Calculated properties

| Crystal | Case | Functional | Shortest interfacial Al–Co bond, adsorbate Al to surface Co [Å] | Shortest bond from adsorbate Al to surface Al [Å] | Shortest interfacial H–Co bond, adsorbate H to surface Co [Å] | Length of the Al–C bond in the adsorbed state [Å] | Length of the Al–H bond in the adsorbed state [Å] |
|---|---|---|---|---|---|---|---|
| AlH(CH3)2 adsorbed on Al/Co-terminated CoAl(110) precovered with 6.6 CO per nm² | 0.91 nm² cell | rev-vdW-DF2 | 2.53 | 2.88 | 1.53 | 1.98 | 1.89 |